First-principles data

| compound | case | theory | remark | result |
|---|---|---|---|---|
| OH-terminated m-ZrO2(-111) (4.5 bridging OH nm⁻²) | surface Zr atom (bonded to 6 O, and to N of the adsorbate; 1.2 Å below the adsorbate-free surface's top heavy atom) beside the adsorbed product of the step O-Hf(C5H5)(NMe2)2* + H2O → O-Hf(C5H5)(NMe2)(OH)* + HNMe2 (earlier: HfCp(NMe2)3 binds at O-H and loses NMe2 as HNMe2), surface coverage 0.75 nm⁻² | r2SCAN+rVV10 | the product may have lower forms | smallest bond length d(Zr–O) 2.07 Å; Zr-O bond length (max) 2.24 Å; Zr–N(ads) bond length 2.50 Å |
| β-Si3N4(0001) with 6.0 NH2/nm² and 6.0 NH/nm² | band of the antisymmetric N-H stretch of NH2 bonded to Si (2 modes per cell) at the reacting site after the step N-H* + Hf(NMe2)4 → N-Hf(NMe2)3* + HNMe2, slab model with a cell area of 1.5 nm² | DFT-PBEsol | such values missed their lab check in r2SCAN+rVV10; the product may have lower forms | intensity-weighted ⟨ν̃_harm⟩ 3497 cm-1 |